Calculated properties

Q: What does SevenNet-l3i5 (machine-learned potential) give for Y3CCl5 (#189)?
A: The formation energy per atom is -1.19 eV per atom.

Q: What does LDA give for a 2D sheet of HfSe2?
A: The formation energy per atom is -1.28 eV per atom.

Q: What does LDA give for AgCu2Al (P-6m2)?
A: The formation energy per atom is -0.04 eV per atom.

Task: estimate the GGA-PBE result for In3Ga3WO12 (R3) (remark: doubtful: it includes the strain energy of another functional's geometry).
Answer: formation energy per atom -1.72 eV per atom

Q: What does GGA-PBEsol give for Zr5C2P3 (#166)?
A: The formation energy per atom is -1.19 eV per atom.

Q: What does GGA-PBEsol give for ordered LiGa0.5In0.5O2 (#12)?
A: The formation energy per atom is -1.89 eV per atom.

Q: What does LDA give for HfSnSSe3 (#156)?
A: The formation energy per atom is -0.87 eV per atom.

Q: What does GGA-PBE give for CdZn2S2Se (#156)?
A: The formation energy per atom is -0.68 eV per atom.